hydrogen-terminated 4H-SiC(000-1) surface, neutral O atom on C's site, in-plane supercell area of 0.98 nm² by rev-vdW-DF2//r2SCAN+rVV10 (remark: r2SCAN+rVV10 missed its lab check; includes a rearrangement of the surface; other bonds change too) → segregation energy from the fifth atomic layer to the top atomic layer (negative if favourable) -1.68 eV
hydrogen-terminated 4H-SiC(0001) surface, neutral N atom on Si's site, in-plane supercell area of 0.98 nm² by rev-vdW-DF2//r2SCAN+rVV10 (remark: r2SCAN+rVV10 missed its lab check; includes a rearrangement of the surface; the dopant has lost some of that site's bonds) → segregation energy from the fifth atomic layer to the top atomic layer (negative if favourable) -1.86 eV, segregation energy from the fifth atomic layer to the third atomic layer (negative if favourable) -0.29 eV
H-covered 4H-SiC(0001), neutral Sn atom on Si's site, 0.98 nm² cell by RPBE//r2SCAN+rVV10 (remark: r2SCAN+rVV10 missed its lab check) → segregation energy from the fifth atomic layer to the top atomic layer (negative if favourable) -0.63 eV, segregation energy from the fifth atomic layer to the third atomic layer (negative if favourable) -0.17 eV
H-covered 4H-SiC(0001), neutral As atom on Si's site, 0.98 nm² cell by RPBE//r2SCAN+rVV10 (remark: r2SCAN+rVV10 missed its lab check; a state is metallic, and so sensitive to the k-mesh) → segregation energy from the fifth atomic layer to the top atomic layer (negative if favourable) -0.24 eV, segregation energy from the fifth atomic layer to the third atomic layer (negative if favourable) -0.02 eV, segregation energy from the fifth atomic layer to the top atomic layer, with that site's H gone to the gas as ½ H2 (negative if favourable) -2.29 eV
(2×2) reconstruction of clean GaAs(111)A, neutral Al atom on Ga's site, A = 1.66 nm² per surface cell by HSE06-D3(BJ)//r2SCAN+rVV10 (remark: r2SCAN+rVV10 missed its lab check) → segregation energy from the fifth atomic layer to the top atomic layer (negative if favourable) 0.25 eV, segregation energy from the fifth atomic layer to the third atomic layer (negative if favourable) -0.02 eV
clean AlN(11-20), neutral Ga atom on Al's site, 1.07 nm² cell by RPBE//r2SCAN+rVV10 (remark: r2SCAN+rVV10 missed its lab check) → segregation energy from the fifth atomic layer to the top atomic layer (negative if favourable) -0.40 eV, segregation energy from the fifth atomic layer to the second atomic layer (negative if favourable) 0.01 eV, segregation energy from the fifth atomic layer to the third atomic layer (negative if favourable) -0.03 eV, segregation energy from the fifth atomic layer to the fourth atomic layer (negative if favourable) 0.00 eV